Computed values

Q: What does PET-OMat-S (machine-learned potential) give for Gd3Te2Se in P-3m1 (remark: not the ground state; without LO-TO splitting)?
A: The highest-frequency Γ mode without LO–TO splitting is 170 1/cm.

Q: What does GFN1-xTB (tight binding) give for TiS in P-6m2?
A: The mean density of states in a window of roughly ±0.2 eV centred on EF is 2.166 states/eV per atom and the mean carrier speed at the Fermi energy is 0.593 10⁵ m/s.

Task: estimate the LDA+U result for K2ZrTeO6 in Fm-3m.
Answer: ε(0) 17.4

Task: estimate the r2SCAN meta-GGA result for ordered Hg0.5Cd0.5S0.5Te0.5 in R3m.
Answer: formation energy -0.40 eV/atom

Task: estimate the r2SCAN meta-GGA result for ScIn3S6 in R3.
Answer: V/N 22.0 A^3/atom

Task: estimate the MACE-MPA-0 (machine-learned potential) result for GeSb3 in R-3m (remark: doubtful).
Answer: alloy formation energy referenced to the R-3m phases of antimony and germanium 22.27 meV/atom

Task: estimate the DFT-LDA result for 3R-ZnIn2S4 ((0001) in-plane biaxial strain of +1.5%) (remark: without LO-TO splitting).
Answer: highest-frequency Γ mode without LO–TO splitting 360 1/cm

Q: What does RPA@r2SCAN give for Sc2Se3 in P-3m1?
A: The formation energy is -1.85 eV/atom.

Q: What does DFT (PBEsol) give for YNi3Zn2 in Cmmm?
A: The incompressibility is 137 GPa.

Task: estimate the DFT (PBEsol) result for AgZnInS3 in Cm (remark: doubtful).
Answer: harmonic average of the effective mass of holes over crystal directions 0.976 m₀

Q: What does HSE06+D3 give for SO2 in P21 (at 1.5 GPa)?
A: The first-shell O bond distance (max.) is 1.424 Å and the ΔV/V0 is -14.60 %.

Q: What does DFT (PBEsol) give for Zn2Si in Fm-3m ((001) in-plane biaxial strain of -1%)?
A: The mean density of states in a window of roughly ±0.2 eV centred on EF is 0.216 states/eV per atom, the mean carrier speed at the Fermi energy is 10.01 10⁵ m/s, the total energy per atom referenced to zero strain is 1.444 meV/atom and the mean biaxial stress (tension positive) is -1.020 GPa.